We ran r2SCAN+rVV10 on C11H12ClNO4 in P-1 and found that its elastic constant (C44) is 11.1 GPa, its elastic constant (C55) is 5.9 GPa, its elastic constant (C66) is 4.5 GPa, its elastic constant (C14) is 1.8 GPa, its elastic constant (C15) is 1.5 GPa and its elastic constant (C16) is -1.1 GPa.
We ran r²SCAN on La5Al2Sn in I4/mcm and found that its nearest neighbours (Al–Al) is 2.80 Å, its nearest neighbours (La–Al) is 3.26 Å and its nearest neighbours (La–Sn) is 3.47 Å.
We ran r2SCAN+U on Na3MnSiO4(CO3) in P21/m and found that its volume is 12 Å³/atom.
When Sn4GeTe5 in R-3m is calculated with r2SCAN+rVV10, the formation energy is -0.2 eV/atom.